Crystal; Symmetry; System; Theory; Result
K₅CuSb₂; R3̄m; (101̄0)-oriented surface, 5.1 Å thick; BLYP; electron affinity 0.6 eV
TeSe₂; C2; 2D slab, 5-layer stack; SCAN+rVV10; cleavage energy 0.4 J/m²
HfTi₇Zn₄N₄; P3̄m1; middle pair; HSE; density of states within about 0.4 eV of the Fermi level 0.341 states/eV per atom
Cd3Zn2SeTe4; R3m; -; Stillinger-Weber (force field); lowest optical phonon at the zone centre (negative if imaginary) 29.62 cm⁻¹
Y8C3N; R-3m; -; HSE; volume 22 Å³ per atom
ScTa2Ru; Immm; (010) surface, 6.7 Å film; HISS; density of states within about 0.2 eV of the Fermi level 0.794 states/eV per atom
La₅CoAu₂; Pbam; -; HSEsol; calculated band gap 0.0 eV
GdGa₂; P6/mmm; -; HSE12s; magnetic moment 2.4 μB per atom
L12 VCo₃; -; W_V, 1 out of 8; r²SCAN; substitution energy 0.6 eV
Y₂RhPd; Fm3̄m; (110)-oriented surface, 7.3 Å thick; r²SCAN; "mean distance to the nearest neighbour 2.907 Å; distance between the film's outermost nuclei 4.915 Å; shortest distance between two atoms 2.794 Å"
Rh₄Sn₃Sb; Pm; -; r²SCAN; density of states within about 0.4 eV of the Fermi level 0.408 states/eV per atom
Na6Np2O7N; P1; far pair; MACE-MPA-0+D3(BJ) (machine-learned potential); interaction energy of the pair (negative for attraction) -0.150 eV